| compound | symmetry | theory | remark | formation energy [eV per atom] | measured |
|---|---|---|---|---|---|
| PdSiGe | Pmn2_1, orthorhombic | OFR2 | - | -0.2 | - |
| CdHg4Zn3S8 | P3m1 | OFR2 | - | -0.5 | - |
| MgZn3O4 | Cmcm | r²SCAN | doubtful: it includes the strain energy of another functional's geometry | -1.9 | - |
| ZrOsSi | P-62m, hexagonal | BEEF-vdW | - | -0.8 | - |
| Li2CdSnTe4 | I-4, tetragonal | HSE | - | -0.7 | - |
| Cu2HgSnTe2Se2 | Fmm2, orthorhombic | GGA-PBEsol | - | -0.2 | - |
| ordered CsCd0.5Zn0.5F3 | Fm-3m, cubic | HSE | - | -2.6 | - |
| CuNiSb2 | P-3m1, trigonal | AM05 | - | -0.2 | - |
| TaTiMo2 | C2/m, monoclinic | SevenNet-0 (machine-learned potential) | - | -0.2 | - |
| Pb5Sn3 | R3m, rhombohedral | HSE | - | 0.2 | - |
| Nb2GaC | R3m | r²SCAN | - | -0.6 | - |
| L12 Cu3Al | - | RPA@r2SCAN | - | -0.2 | Cu3Al (phase not stated): formation enthalpy = -16.8 kcal/mol (298 K) |